Simulation summary

ordered Hf0.5Ti0.5Au [P4mm] (biaxially strained by -2.25% in the (001) plane) was studied in HSE12, where its calculated band-gap energy equals 0.00 eV.
Cl6SnZr [R-3] (+1.6% [0001] uniaxial strain) was studied in PET-MAD-S 1.6 (machine-learned potential), where its mean atomic volume equals 28.2 Å³/atom.
Within DFT-PBEsol, AlCaInO4 [P21/m] is found to have a static dielectric constant of 13.3.
AlCu2GaS3Se [P1] was studied in PBEsol0+SOC, where its calculated minimum direct band gap equals 3.107 eV.